First-principles data

crystal  symmetry  method  elastic modulus C44 [GPa]  Poisson's ratio (Voigt–Reuss–Hill average)  vL (polycrystal) [km s⁻¹]  polycrystalline transverse sound velocity [km s⁻¹]  θD from the mean sound velocity [K]
trigonal NiFeMn  P3m1  PET-OMat-S (machine-learned potential)  90.64  0.141  5.281  3.414  505.9